## a-TiO$_2$ with an OH site density of 4.1 sites/nm², reaction O-H* + Ti(NMe2)4 → O-Ti(NMe2)3* + HNMe2 (Ti(NMe2)4 = tetrakis(dimethylamido)titanium), 1.46 nm² cell, gas at 10 Pa
transition-state theory on HSE06-D3(BJ)//r2SCAN+rVV10 results
remark: r2SCAN+rVV10 missed its lab check on sticking probabilities; an upper limit; no saddle was found; one patch of a glass that a learned potential made
log10 of the reactive sticking coefficient at 250 °C: 0.0

## glassy InGaZnO$_4$, O atom (bonded to 2 In, 1 Ga and 1 Zn; 3.22 Å from the defect) at interstitial H (charge +1; as a hydroxyl; nearest metals In at 2.6 Å, In at 2.7 Å, Ga at 3.0 Å, Ga at 3.0 Å and Zn at 3.4 Å)
LAK on r2SCAN geometries results
remark: such values missed their lab check; a learned potential made the glass
nuclear quadrupole coupling constant C_Q of ¹⁷O: 2.63 MHz

## a shorted capacitor of tetragonal (P4mm) PbTiO3 (001) between Ir(001) electrodes, 17 cation planes thick, ending in PbO, fcc Ir strained to fit the film, abrupt single-domain model, planes counted from the interface that the polarization points away from
r2SCAN+rVV10 results
remark: not checked against measurements
LDOS at E$_F$ (cation plane 1): 0.11 per eV per cation
LDOS at E$_F$ (cation plane 2): 0.021 per eV per cation
LDOS at E$_F$ (cation plane 3): 0.0029 per eV per cation
LDOS at E$_F$ (cation plane 4): 0.00055 per eV per cation
LDOS at E$_F$ (cation plane 5): 9.9e-05 per eV per cation
LDOS at E$_F$ (cation plane 6): 1.8e-05 per eV per cation

## parallel-stacked bilayer H-MoTe$_2$ sliding from AbA BcB to AbA CaC, under a vertical pressure of 4 GPa, sites lettered from the bottom, anions in capitals
LDA results
remark: not checked against measurements
lattice parameter fixed to that of the isolated monolayer: 3.465 angstrom
change in the vacuum-to-vacuum electric potential difference, top minus bottom: 228.8 mV
magnitude of ΔP_2D/2 on switching (out-of-plane dipole per unit area): 1.013 pC/m
potential energy barrier for sliding one layer over the other: 68.11 meV per unit cell
barrier height per unit area along the sliding path: 6.551 meV/Å²
interlayer shear strength: 1648 MPa

## second intermediate in the aqueous cleavage of the Si-O bond of Si(OH)F2-OSiH3 (a cluster model of SiO2) by H2O2 (keeping its O-O bond), 3 further explicit waters, etchant at 1 mol/L, associative path; at this point: adduct
B3LYP-D4/C-PCM results
distance between the central Si and the leaving O: 1.867 angstrom

## a-In–Ga–Zn–O with cation ratio In:Ga:Zn = 1:3:2, O atom (bonded to 1 In, 2 Ga and 1 Zn; 3.99 Å from the defect) at interstitial H (charge +1; as a hydroxyl; nearest metals Zn at 2.4 Å, In at 2.5 Å, In at 2.8 Å, Ga at 2.9 Å and Zn at 2.9 Å)
r2SCAN results
remark: such values missed their lab check; a learned potential made the glass
nuclear quadrupole coupling constant C_Q of ¹⁷O: -2.19 MHz
asymmetry η$_Q$ of the quadrupole coupling tensor: 0.58

## isolated Rh adatom at the A-type step (square microfacet) of Cu(111)
transition-state theory on r2SCAN+rVV10 results
remark: this method missed its lab check on barriers; the adatom is metastable, as it's lower once it enters or rearranges the surface; only a scale, as the barrier is under 3 kT
terrace diffusion hop rate per path at 25 °C: 1.6e+11 s⁻¹
terrace diffusion hop rate per path at 100 °C: 2.7e+11 s⁻¹
terrace diffusion hop rate per path at 250 °C: 4.9e+11 s⁻¹
terrace diffusion hop rate per path at 400 °C: 6.9e+11 s⁻¹

## H–Si(100)(2×1) with one Si–H bond per dimer atom, band of the Si-H stretch of SiH bonded to three Si (4 modes per cell) at the reacting site before the step Si-H* + SiCl4 → Si-SiCl3* + HCl, 1.2 nm² cell
r2SCAN+rVV10 results
ω$_{harm}$ (lowest mode of the band): 2155 cm⁻¹
position of the band's highest-lying mode in the harmonic approximation: 2160 cm⁻¹

## antipolar Pbca phase of HfO$_2$, clamped to the polar phase's (111) plane at 0% biaxial strain, in its own lowest orientation
HSE06 on r2SCAN+rVV10 geometries results
remark: not checked against measurements
energy relative to the polar orthorhombic Pca2_1 film: -14.0 meV per formula unit

## OH-terminated α-cristobalite SiO$_2$(101) bearing 4.9 single Si–OH groups per square nanometer, Hf atom (in C8H21HfO4; bonded to 4 O, and to 2 O of the surface) of reacted Hf(OEt)4 (turned into C8H21HfO4 (with H from the slab, on O)), coverage 0.61 per nm²
r2SCAN+rVV10 results
remark: other products may be lower
min. Hf-O bond distance: 1.92 angstrom
longest Hf–O bond: 2.27 angstrom
minimum Hf–O bond distance to the substrate: 2.06 angstrom
longest adsorbate–surface Hf–O bond: 2.47 angstrom
vertical distance above the highest heavy atom of the adsorbate-free surface: 1.4 angstrom

## W–ligand bond scission on W(110) (W((CH$_3$)$_3$CN)2* → W((CH$_3$)$_3$CN)* + (CH$_3$)$_3$CN*)
harmonic transition-state theory on rev-vdW-DF2 results
remark: this method missed its lab check on barriers; a bond is so stretched that an adsorbate may be little more than its pieces; a ligand is bound by another atom than usual; no saddle, and the path may rise further
300 °C reverse rate constant per site at unit coverages, log10(k/s⁻¹): 0.9

## bare monoclinic ZrO2(-111), ordered monolayer of the thiol C4H10S (R-SH → RS* + H*, R = butyl, H* on a surface anion), 4.51 molecules per nm², 2 per cell
optB88-vdW on rev-vdW-DF2 geometries results
remark: this kind of calculation missed its lab check; such changes were mostly too negative; protons moved, so the layer isn't quite the equation's product
ΔΦ (vacuum level shift, no band bending): -0.78 eV

## elementary step MoOCl$_4$* → MoOCl$_3$* + Cl* on NH-covered Mo(110) with 5.3 preadsorbed NH per nm², 1.12 nm² cell
RPBE//rev-vdW-DF2 results
remark: the layer rearranges into a higher form than its reference, and a lower one may exist; a pose with a barely broken bond is lower; an adsorbed state may be short-lived; it may split as it lands; no saddle, as the path falls straight to the products
barrier along the proposed path, relative to the adsorbed reactant: 0.00 eV

## clean Ru(0001), reaction MoCl5 → MoCl4* + Cl* at a full inhibitor layer of trimethoxy(propyl)silane (bound by Si(nPr)(OMe)3 → SiC6H15O3* + ½ H2; 1.9 per nm²), 1.57 nm² cell
rev-vdW-DF2//r2SCAN+rVV10 results
remark: not checked against measurements; an unconfirmed saddle; its electronic state is in doubt; the inhibitors move aside, over an unknown barrier
ΔE‡ (from the adsorbed state): 0.11 eV

## clean Co(0001), reaction C6H17N2Si* + H2O → SiMe2(NMe2)2 + OH* at a full inhibitor layer of bis(dimethylamino)dimethylsilane (bound by SiMe2(NMe2)2 → SiC6H17N2* + ½ H2; 0.7 per nm²), 1.47 nm² cell
rev-vdW-DF2//r2SCAN+rVV10 results
remark: r2SCAN+rVV10 missed its lab check on layers' densities and losses
ΔE‡ (from the adsorbed state): 1.05 eV
ΔE$_{TS}$ (vs. separated reactants): 0.65 eV
ΔE$_{rxn}$ (separated reactants → adsorbed products): -0.80 eV
reaction energy from the separated reactants to the separated products: 0.31 eV
energy of desorption of the volatile product: 1.11 eV

## w-GaN(0001) capacitor (Ir(111) electrodes, shorted, V = 0), 8 cation planes thick, fcc Ir strained to fit the film, abrupt single-domain model, planes counted from the interface that the polarization points away from
r2SCAN+rVV10 results
remark: not checked against measurements
out-of-plane polar cation–anion displacement δ$_z$ in cation plane 1: 0.63 angstrom
out-of-plane polar cation–anion displacement δ$_z$ in cation plane 2: 0.64 angstrom
out-of-plane polar cation–anion displacement δ$_z$ in cation plane 3: 0.64 angstrom
out-of-plane polar cation–anion displacement δ$_z$ in cation plane 4: 0.64 angstrom
out-of-plane polar cation–anion displacement δ$_z$ in cation plane 5: 0.64 angstrom
out-of-plane polar cation–anion displacement δ$_z$ in cation plane 6: 0.64 angstrom